Calculated properties

individual Os atom on the (100) surface of Au; r2SCAN+rVV10; minimum adatom–Au distance at the TS of the lowest-barrier hop: 2.53 angstrom; perpendicular height at the transition state for the most favourable hop, referenced to the clean surface's highest atom: 1.88 angstrom; Bader partial charge at the lowest-barrier hop's transition state: 0.26 e; unsigned Hirshfeld spin moment of the adatom in the transition state for the easiest hop: 3.22 μ_B
single Al adatom on Al(111) with a 3:1 Al:Au mixed surface layer; r2SCAN+rVV10 (remark: the added element's arrangement is assumed); distance to the closest Au atom at the energetically most favorable site: 2.52 angstrom; adatom height at the lowest-energy site, relative to the outermost atom of the clean surface: 1.77 angstrom; unsigned Hirshfeld spin moment of the adatom in its ground-state adsorption site: 0.00 μ_B